At the r²SCAN level, Ca1 Ge1 In2 (Fm-3m) shows a calculated band gap of 0.00 eV. At the rMS-RPBEl level, Mn2 Pb1 Si1 Y1 (I4mm) (cell parameters taken from YMn2GeSi) shows a calculated band gap of 0.00 eV. At the HSE06 level, Cd3 S1 Se6 Zn4 (Cm) shows a calculated band gap of 1.91 eV. According to optB88-vdW, Ag2 Si2 U1 (I4/mmm) has a calculated band gap of 0.00 eV. At the r²SCAN level, As5 Bi2 Ga6 In1 (Imm2) (under biaxial strain of +0.75% in the (001) plane) shows a calculated band gap of 0.00 eV. At the HSE06 level, ordered Zn0.5Cd0.5S0.25Se0.75 (P-421m) shows a calculated band gap of 1.97 eV. According to r²SCAN, ordered Al2Sn0.5Si0.5Te (I-4) has a calculated band gap of 1.26 eV. At the HSE06 level, As3 I2 Na1 O4 (Amm2) (pressurized to 8 GPa) shows a calculated band gap of 1.36 eV. At the PBEsol level, Rb2In2As2O (C2/m) shows a calculated band gap of 0.79 eV. According to r²SCAN, ordered Ta0.25Nb0.75As0.5P0.5 (Cm) (under biaxial strain of +1.5% in the (001) plane) has a calculated band gap of 0.00 eV. At the HSE06 level, Cu1 Mn1 Sn1 (I4mm) (pressurized to 8 GPa) shows a calculated band gap of 0.00 eV. At the B1WC level, ordered GeSe0.6Te0.4 (C2/m) (pressurized to 1.5 GPa) shows a calculated band gap of 0.53 eV.